Simulation summary

We ran r2SCAN on ZnBeS2 in Pna21 (at 300 K) and found that its ω at 50% κ_ph accumulation is 56 1/cm and its ω at 90% κ_ph accumulation is 90 1/cm.

We ran r²SCAN+U+rVV10 on K2Co(CO3)2·4H2O in P21/c (at 300 K) and found that its ω at 50% κ_ph accumulation is 43 1/cm and its ω at 90% κ_ph accumulation is 154 1/cm.

We ran r2SCAN on Y6CrSi2S14 in No. 1 (temp. 600 K) and found that its ω at 50% κ_ph accumulation is 44 1/cm and its ω at 90% κ_ph accumulation is 100 1/cm.

We ran r2SCAN on CuAuAl2O4 in No. 187 (temp. 600 K) and found that its ω at 50% κ_ph accumulation is 160 1/cm and its ω at 90% κ_ph accumulation is 417 1/cm.

When C-type Gd2O3 (temp. 300 K) is calculated with r2SCAN, the ω at 50% κ_ph accumulation is 46 1/cm and the ω at 90% κ_ph accumulation is 108 1/cm.

When KYP4O12 in No. 15 (temp. 600 K) is calculated with r2SCAN, the ω at 50% κ_ph accumulation is 74 1/cm and the ω at 90% κ_ph accumulation is 734 1/cm.

When rhombohedral CaUO4 (temp. 300 K) is calculated with r2SCAN, the ω at 50% κ_ph accumulation is 86 1/cm and the ω at 90% κ_ph accumulation is 325 1/cm.

When RbTbZnTe3 in No. 63 (temp. 300 K) is calculated with r²SCAN+rVV10, the ω at 50% κ_ph accumulation is 33 1/cm and the ω at 90% κ_ph accumulation is 83 1/cm.

When Sr2AgSbO6 in P21/c (at 600 K) is calculated with r2SCAN, the ω at 50% κ_ph accumulation is 59 1/cm and the ω at 90% κ_ph accumulation is 220 1/cm.

We ran r²SCAN+rVV10 on Mg2In2SeS4 in P-3m1 (at 600 K) and found that its ω at 50% κ_ph accumulation is 60 1/cm and its ω at 90% κ_ph accumulation is 105 1/cm.

We ran r2SCAN on CeSi3N5 in No. 19 (temp. 600 K) and found that its ω at 50% κ_ph accumulation is 64 1/cm and its ω at 90% κ_ph accumulation is 407 1/cm.

We ran r2SCAN on Ba2NbWN5 in No. 36 (temp. 300 K) and found that its ω at 50% κ_ph accumulation is 54 1/cm and its ω at 90% κ_ph accumulation is 149 1/cm.

We ran r²SCAN+rVV10 on Zn2TeSe in No. 122 (temp. 300 K) and found that its ω at 50% κ_ph accumulation is 41 1/cm and its ω at 90% κ_ph accumulation is 92 1/cm.

When La2Te4O11 in C2/c (at 300 K) is calculated with r2SCAN, the ω at 50% κ_ph accumulation is 37 1/cm and the ω at 90% κ_ph accumulation is 172 1/cm.

We ran r2SCAN on half-Heusler FeZrTe (temp. 600 K) and found that its ω at 50% κ_ph accumulation is 113 1/cm and its ω at 90% κ_ph accumulation is 188 1/cm.

When SrZnMn(PO4)2 in No. 2 (temp. 600 K) is calculated with r²SCAN+U, the ω at 50% κ_ph accumulation is 52 1/cm and the ω at 90% κ_ph accumulation is 167 1/cm.

We ran r2SCAN on Li2Si2O5 in Ccc2 (at 600 K) and found that its ω at 50% κ_ph accumulation is 79 1/cm and its ω at 90% κ_ph accumulation is 345 1/cm.

When CdSeO3 in No. 62 (temp. 600 K) is calculated with r2SCAN, the ω at 50% κ_ph accumulation is 55 1/cm and the ω at 90% κ_ph accumulation is 158 1/cm.

When Ba3Sc2O5Te in P4/mmm (at 600 K) is calculated with r2SCAN, the ω at 50% κ_ph accumulation is 62 1/cm and the ω at 90% κ_ph accumulation is 320 1/cm.

When Al6(BO3)5F3 in No. 176 (temp. 300 K) is calculated with r2SCAN, the ω at 50% κ_ph accumulation is 98 1/cm and the ω at 90% κ_ph accumulation is 262 1/cm.

We ran r2SCAN on TmAgSe2 in No. 19 (temp. 300 K) and found that its ω at 50% κ_ph accumulation is 21 1/cm and its ω at 90% κ_ph accumulation is 77 1/cm.

We ran r2SCAN on Sr3V2O3S4 in P63 (at 300 K) and found that its ω at 50% κ_ph accumulation is 35 1/cm and its ω at 90% κ_ph accumulation is 166 1/cm.

We ran r2SCAN on BaGeN2 in No. 64 (temp. 300 K) and found that its ω at 50% κ_ph accumulation is 54 1/cm and its ω at 90% κ_ph accumulation is 309 1/cm.

We ran r²SCAN+rVV10 on Se2S in No. 5 (temp. 300 K) and found that its ω at 50% κ_ph accumulation is 43 1/cm and its ω at 90% κ_ph accumulation is 98 1/cm.

When FrNiCoF6 in No. 74 (temp. 300 K) is calculated with r²SCAN+U, the ω at 50% κ_ph accumulation is 77 1/cm and the ω at 90% κ_ph accumulation is 298 1/cm.

We ran r2SCAN on Ho2SiO4Se in No. 57 (temp. 600 K) and found that its ω at 50% κ_ph accumulation is 55 1/cm and its ω at 90% κ_ph accumulation is 334 1/cm.

We ran r²SCAN+rVV10 on BaAl2S4 in No. 97 (temp. 600 K) and found that its ω at 50% κ_ph accumulation is 83 1/cm and its ω at 90% κ_ph accumulation is 268 1/cm.

We ran r²SCAN+U on SrW2O6 in No. 12 (temp. 600 K) and found that its ω at 50% κ_ph accumulation is 55 1/cm and its ω at 90% κ_ph accumulation is 270 1/cm.

We ran r²SCAN+rVV10 on chalcopyrite CdSnAs2 in No. 122 (temp. 300 K) and found that its ω at 50% κ_ph accumulation is 29 1/cm and its ω at 90% κ_ph accumulation is 76 1/cm.

We ran r²SCAN+U on CoFeO(PO4) in Pnma (at 600 K) and found that its ω at 50% κ_ph accumulation is 66 1/cm and its ω at 90% κ_ph accumulation is 314 1/cm.

We ran r2SCAN on CaF2 in No. 136 (temp. 300 K) and found that its ω at 50% κ_ph accumulation is 103 1/cm and its ω at 90% κ_ph accumulation is 251 1/cm.

We ran r²SCAN+rVV10 on In2GeTe in No. 122 (temp. 600 K) and found that its ω at 50% κ_ph accumulation is 28 1/cm and its ω at 90% κ_ph accumulation is 75 1/cm.